First-principles data

Crystal; Space group; Case; Method; Remark; Result; measured
monoclinic CuSiO3 (copper metasilicate); No. 11; -; MVS; not the ground state; largest on-site spin moment 0.665 Bohr magnetons; -
orthorhombic ordered RbCl0.2I0.8; No. 71; (100) surface plane, 10.0 Å film; hybrid DFT (HSE06); -; computed min. direct gap 4.439 eV; -
orthorhombic MgInBr3; No. 62; (001) surface plane, 22.7 Å film; DFT (LDA); doubtful: it includes the strain energy of another functional's geometry; surface energy γ 0.16 J/m2; -
tetragonal HfZrCoSi2; No. 119; (100) surface plane, 5.7 Å film; DFT-PBEsol; -; "mean nearest-neighbour (NN) spacing 2.485 Å; separation of the film's two opposite outermost atomic planes 4.618 Å; separation of the closest pair of atoms 2.328 Å"; -
rhombohedral Ca4AuAg2In; No. 166; yttrium-for-calcium substitution (Y(Ca)) (14-fold site), 1 in 16; DFT (r2SCAN); -; density of states within about 0.4 eV of the Fermi energy 0.532 states/eV per atom; -
monoclinic Sc5GeTe5; No. 12; (100) surface plane, 12.1 Å film; hybrid DFT (HSE06); -; workfunction 3.88 eV; -
orthorhombic SrFe2In3; No. 63; ruthenium-for-iron substitution (Ru(Fe)), 1 in 8; DFT-PBEsol; not the ground state; energy of substitution -0.31 eV; -
YScInAl; F-43m; (110) surface, 10.0 Å film; DFT (r2SCAN); -; density of states within about 0.2 eV of the Fermi energy 0.595 states/eV per atom; -
trigonal Pd3AgCu2; No. 164; (10-10) surface plane, 9.4 Å film; DFT (LDA); doubtful: it includes the strain energy of another functional's geometry; surface energy γ 2.09 J/m2; -
1T-titanium ditelluride; No. 164; germanium-for-titanium substitution (Ge(Ti)), 11.1% Ge; DFT (LDA); -; density of states within about 0.4 eV of the Fermi energy 0.525 states/eV per atom; -
orthorhombic Ag2SnSe3; No. 43; (010) surface plane, 12.8 Å film; DFT (r2SCAN); -; computed Eg 0.59 eV; bulk Ag2SnSe3 (phase not stated): band gap = 0.81 eV (293 K, photoelectric gap, photoconductivity)
Y2Mo2Ge2C; -; (100) film, about 9 Å thick (on the ordered crystal's own axes); DFT (LDA); -; density of states within about 0.2 eV of the Fermi energy 0.571 states/eV per atom; -
orthorhombic NiZn6; No. 63; neutral zinc monovacancy (V(Zn)) (next to 2 Ni and 7 Zn), 28-atom cell, Ni-rich; hybrid DFT (HSE06); doubtful: it includes the strain energy of another functional's geometry; formation energy E_f 1.19 eV; -
TiAgIn; -; (11-20) slab, about 9 Å thick; DFT (r2SCAN); -; density of states within about 0.2 eV of the Fermi energy 0.902 states/eV per atom; -
hexagonal Al3PAs2; No. 186; -; DFT-PBEsol; -; computed Eg 1.54 eV; -
Rb2NaRhBr6; P-3m1; neutral Br vacancy, 30-atom cell, from the pure elements; hybrid DFT (HSE06); doubtful: it includes the strain energy of another functional's geometry; formation energy E_f 1.67 eV; -
tetragonal Pd12CuIn3; No. 123; tin-for-indium substitution (Sn(In)) (site 1 of 2), 1 in 6; hybrid DFT (HSE06); -; energy of substitution -0.28 eV; -
La2AgCu3Al4; P-4m2; neutral La-on-Cu antisite (4-fold site), 30-atom cell; DFT (r2SCAN); -; density of states within about 0.4 eV of the Fermi energy 0.493 states/eV per atom; -
cubic CoCuAl2; No. 225; -; DFT-PBEsol; -; frequency of the lowest Γ-point optical mode (negative values denote imaginary frequencies) 158.5 cm-1; -
Ti5NbTa2C6; Amm2; -; r²SCAN+SOC; -; computed Eg 0.00 eV; -
tetragonal MoSn5; No. 140; neutral molybdenum monovacancy (V(Mo)), 24-atom cell; DFT-PBEsol; -; density of states within about 0.4 eV of the Fermi energy 0.473 states/eV per atom; -
FeAuSb4; P2/m; (110) surface, 9.4 Å film; MS-PBEl; -; density of states within about 0.2 eV of the Fermi energy 0.345 states/eV per atom; -
RhPCl2; P3m1; -; HLE17; doubtful; directionally averaged hole effective mass (harmonic mean) 1.679 m₀; -
monoclinic ordered Hg0.4Zn0.6Te; No. 8; -; r²SCAN+rVV10+SOC; doubtful: it includes the strain energy of another functional's geometry; formation enthalpy -0.38 eV per atom; -